Computed values

Task: estimate the DFT-r2SCAN result for Ti$_4$Mo$_3$ (Cm, no. 8) (under biaxial strain of -1% in the (010) plane).
Answer: length of lattice vector a 9.938 Å, b-axis length 3.198 Å, c-axis length 7.118 Å, crystal density 7.126 g cm⁻³, avg. NN distance r$_{NN}$ 2.649 Å and shortest bond length from Mo to its first coordination sphere 2.583 Å

Q: What does DFT-PBEsol give for RbVN$_2$ (Fd-3m, no. 227)?
A: The G$_{VRH}$ is 37.15 GPa, the E$_{Hill}$ is 100.3 GPa, the elastic constant C$_{11}$ is 141.3 GPa, the elastic constant C$_{12}$ is 96.13 GPa and the elastic constant C$_{44}$ is 51.86 GPa.

Task: estimate the r2SCAN+SOC result for VBiO$_3$ (Pm-3m, no. 221) (at the lattice parameters of AlBiO$_3$).
Answer: electronic DOS in a window of about ±0.2 eV centered on the Fermi energy 0.602 states/eV per atom, highest spin magnetic moment among all atomic sites 1.443 Bohr magnetons and largest single-atom μ$_{orb}$ (magnitude) 0.068 Bohr magnetons

Task: estimate the DFT-r2SCAN result for Hf2Co2Au (P4/mbm).
Answer: length of lattice vector a 7.010 Å, c-axis length 3.177 Å, crystal density 14.29 g cm⁻³ and avg. NN distance r$_{NN}$ 2.599 Å

Task: estimate the DFT-HSE06 result for Al$_3$Ga$_4$N$_4$P$_3$ (Imm2, no. 44).
Answer: calculated minimum vertical band gap 0.833 eV

Task: estimate the MS-PBEl result for Cr$_3$Ga (Pm-3n, no. 223).
Answer: calculated band-gap energy 0.00 eV

Q: What does DFT-HSE06 give for Hf$_6$CoSe$_2$ (P-62m, no. 189) (remark: doubtful: it includes the strain energy of another functional's geometry)?
A: The ΔH$_f$ is -0.59 eV per atom.

Task: estimate the PET-OMAD-S (machine-learned potential) result for BaNbAs$_2$ (R-3m, no. 166).
Answer: frequency of the lowest Γ-point optical mode (negative values denote imaginary frequencies) 89.14 cm^-1

Q: What does mBEEF give for BaHfAs2O8 (C2/m)?
A: The calculated minimum vertical band gap is 4.742 eV.

Task: estimate the DFT-HSE06 result for MnNi$_3$Te$_2$Se$_2$ (Cmm2, no. 35).
Answer: cell volume per atom 20.5 Å³/atom

Q: What does DFT-HSE06 give for Mg$_3$MnO$_4$ (Cmmm, no. 65) (at the lattice parameters of Mg$_3$CuO$_4$)?
A: The highest spin magnetic moment among all atomic sites is 4.314 Bohr magnetons.

Q: What does DD-r2SCANH give for CsIBr6 (C2/m)?
A: The calculated band-gap energy is 2.40 eV.